We ran AMSET without the carriers' screening of phonons (r2SCAN's bands fitted to HSE06's, with spin-orbit coupling) on Al2SbP (I-42d) and found that its relative contribution of polar optical phonons to electron scattering in the pure crystal at 600 K is 88 %, its n-type power factor anisotropy at 600 K (AMSET, best-axis peak over worst-axis value at the same doping) is 1.5, its AMSET-calculated best-axis power factor (PF) at 600 K, maximized over electron concentration is 33.7 μW/(cm K²), its AMSET n-type conductivity at 600 K for n = 10¹⁹ cm⁻³ is 129 S/cm and its electron mobility at n = 10¹⁹ cm⁻³ and 600 K (AMSET) is 81 cm²/(V s).
We ran r2SCAN+D4 on ammonia (P2₁2₁2₁) and found that its mass density is 1.00 g/cm3 and its signed distance to the hull of all other phases (positive above) is -314 meV per atom. When NH3 (solid, P213) is measured, the density is 0.83 g/cm³.
We ran r2SCAN, quasi-harmonic to first order on MoRu₃ (P6̄m2) and found that its mean linear thermal expansion coefficient at 300 K from r2SCAN is 7.2 ppm/K, its linear thermal expansivity α averaged from 300 K to 1000 K using the r2SCAN meta-GGA is 7.6 ppm/K, its Grüneisen γ (300 K, r²SCAN) is 2.33 and its (∂P/∂T)_V at 300 K (r2SCAN) is 6.64 MPa/K.
When CsCu₃TiSe₄ (P2₁/m) is calculated with DFT-r2SCAN, the mass density is 5.08 g/cm3, the signed distance to the hull of all other phases (positive above) is -15 meV per atom and the energy of cohesion is 3.90 eV atom⁻¹.
We ran evGW0 on Li₃AgS₂ (Ibam) and found that its calculated bandgap energy is 3.80 eV.
When ScSbO₃ (112̄0) (R3m) is calculated with DFT-r2SCAN, the surface energy per unit area is 1.12 J/m2.
When Zr₂PTe (R3m) is calculated with DFT-r2SCAN, the bulk modulus is 108 GPa.
When YRhGe₂ (1 1 1) (Cmcm) is calculated with DFT-r2SCAN, the E_vac − E_F is 3.93 eV.
We ran DFT-r2SCAN on Sr3SiO5 (P4/ncc) and found that its net spin moment is 0.00 μB per atom.
We ran isotropic Eliashberg theory in r2SCAN on ZrTi₃N₄ (Cmmm) and found that its isotropic Eliashberg T_c is 13.6 K.
When Zr2MoO6 (P-1) is calculated with r2SCAN+U (remark: without scattering by spins), the κ_ph,a (300 K, r2SCAN+U BTE) is 23.12 W m-1 K-1, the κ_lat,b (300 K, BTE, r²SCAN+U) is 13.64 W m-1 K-1, the lattice thermal conductivity along the c axis at 300 K (BTE, r2SCAN+U) is 17.15 W m-1 K-1, the maximum directional κ_L at 300 K from the r2SCAN+U phonon Boltzmann transport equation is 23.12 W m-1 K-1 and the κ_l,avg (300 K, isotopically pure, BTE, r²SCAN+U) is 18.11 W m-1 K-1.
When Li₄Ca₂MgSi₂N₆ (C2/m) is calculated with r2SCANh, the clamped-ion dielectric permittivity ε(∞) is 4.28, the frequency of the softest optical mode at the Brillouin-zone center is 63 cm^-1 and the frequency of the highest optical mode at the Γ point (LO–TO splitting included) is 946 cm^-1.
We ran DFT-r2SCAN on AcIn₅ (P6/mmm) and found that its atomic volume is 27.8 Å^3/atom.
We ran DFT-r2SCAN on the (21-31) surface of Hf2Ta2Al3 (P6/mmm) and found that its E_vac − E_F is 4.08 eV.
We ran r2SCAN+U on ZrVO4 (P2/c) and found that its bulk modulus is 235 GPa.
When RbMoSbO₆ (1 1 0) (Ima2) is calculated with DFT-r2SCAN (remark: perhaps lowered by a distortion), the surface energy per unit area is 1.04 J/m2.